Calculated properties

According to LDA, an atomically thin sheet of trigonal Al1 As1 S1 Si1 in P3m1 (number of layers: 3) has a m_h* (harmonic average over directions) of 0.179 m₀.

At the r²SCAN+D3(BJ) level, monoclinic ordered W₀.₅Mo₀.₅STe in P2/m shows a m_h* (harmonic average over directions) of 0.787 m₀.

According to r²SCAN-L, monoclinic N2 Se2 Sr5 in C2/m has a m_h* (harmonic average over directions) of 1.772 m₀.

At the LDA level, rhombohedral Ge6 Se8 Sn1 in R3̄ shows a m_h* (harmonic average over directions) of 0.851 m₀.